LaMnOsO6 [#149]; r2SCAN with spin-orbit coupling, self-consistent; self-consistent anisotropy constant K in r2SCAN: 17.17 MJ/m³; self-consistent anisotropy energy per magnetic atom in r2SCAN: 6.266 meV
elpasolite K2NaCrF6; the calculation of magnetocrystalline anisotropy (cubic symmetry alone, to second order); self-consistent anisotropy constant K in r2SCAN: 0.00 MJ/m³; self-consistent anisotropy energy per magnetic atom in r2SCAN: 0.000 meV; self-consistent anisotropy field in r2SCAN: 0.0 T; self-consistent bound on the energy product in r2SCAN: 0 kJ/m³; self-consistent magnetic hardness κ in r2SCAN: 0.00